{"compound": "F-precovered (16.9 atoms/nm²) Si termination of tetragonal WSi2(112) with one H adatom added", "system": "1.24 nm² cell", "method": "rev-vdW-DF2", "remark": "the surface itself rearranges; the layer rearranges into a lower form than its reference; the layer has a lower arrangement that the search missed; may include a further rebuilding of the surface", "minimum bond length from adsorbed-species hydrogen to surface tungsten [Å]": 1.74}